Calculations on RuPd5 (P-62m) with SevenNet-l3i5 (machine-learned potential) yield a heat of formation of 0.10 eV per atom.